DFT results

Q: What does MACE-MPA-0 (machine-learned potential) give for Ba3CdO4 in Pm-3m (remark: doubtful: the cell and its end members may not have kept one structure)?
A: The BaO–CdO mixing energy (Fm-3m endmembers as reference) is 95.90 meV/atom.